Simulation summary

DFT (r2SCAN) run on zirconium titanium oxide (Zr5TiO2) in #5 finished: net magnetization = 0.0 μB/atom
hybrid DFT (HSE06) run on potassium vanadium molybdenum fluoride (KVMoF6) in #216 finished: net magnetization = 0.0 μB/atom
r2SCAN+rVV10 run on barium zirconium selenide (BaZrSe3) in #221 finished: B0 = 67 GPa
DFT (r2SCAN) run on La-Ni-Al compound La6NiAl2 in #71, nonmagnetic calculation finished: density = 5.71 g/cc, cohesive energy (E_coh) = 4.17 eV per atom, DOS at the Fermi level = 0.953 per eV per atom
hybrid DFT (HSE06) run on Hg3AsTeBr in #143 finished: theoretical VBM–CBM gap = 2.5 eV
r2SCAN+rVV10 run on Cu2ZnSiSe4 in I-4 finished: density = 5.34 g/cc, ΔE vs. competing phases = -2 meV/atom, cohesive energy (E_coh) = 3.68 eV per atom [measured: Cu2ZnSiSe4 (orthorhombic, Pmn21): density 5.22 g/cm³]
a study of an altermagnet's splitting in HSE06 (with r2SCAN+U's k-mesh correction) run on RbFeO2 in Ima2 (remark: from a coarse k-mesh) finished: mean altermagnetic spin-splitting energy calculated with the HSE06 hybrid functional = 0.045 eV
r2SCAN+U run on lithium vanadium oxide (Li3V7O10) in #1 finished: E_f = -2.3 eV per atom
r2SCAN+U+rVV10 run on manganese chromium chloride (MnCrCl4) in #43 finished: current spin polarization along the optimal direction = 0.0 %, largest altermagnetic splitting between spin-up and spin-down bands = 0.00 eV, mean altermagnetic spin-splitting energy ⟨ΔE⟩ = 0.000 eV, energy of the lowest non-altermagnetic order relative to the lowest altermagnetic order = -1.7 meV per magnetic atom
hybrid DFT (HSE06) run on ScAlB2O6 in C2/c finished: theoretical VBM–CBM gap = 6.4 eV
hybrid DFT (HSE06) run on mercury zinc fluoride (HgZn2F6) in #31 finished: theoretical Eg^dir = 3.17 eV
PBEsol+DMFT at 600 K with a fixed double counting, paramagnetic run on manganese iron silicide (Mn2FeSi) in #216, double counting: fixed, kelvin: 600 finished: theoretical paramagnetic-phase band gap from dynamical mean-field theory = 0.0 eV, largest screened local moment along one axis from paramagnetic DMFT = 2.5 μB, maximum instantaneous local moment along a single axis (DMFT) = 2.90 μB
DFT (r2SCAN) run on Co-Nb-In compound Co2NbIn in #225 finished: density = 9.34 g/cc, ΔE vs. competing phases = -48 meV/atom, cohesive energy (E_coh) = 4.70 eV per atom, DOS at the Fermi level = 0.21 per eV per atom
r2SCAN+U run on KFePO4 in #2 finished: maximum local magnetic moment = 3.48 μB, Js = 0.00 T, energy by which FM order is favored over the best competing order = -7 meV per magnetic atom
DFT-PBE run on Mg-Sn compound MgSn7 in #139 finished: density = 6.54 g/cc, cohesive energy (E_coh) = 2.93 eV per atom, DOS at the Fermi level = 0.54 per eV per atom
DFT (r2SCAN) run on scandium titanium iron silicide (Sc3TiFe2Si4) in #8 finished: net magnetization = 0.0 μB/atom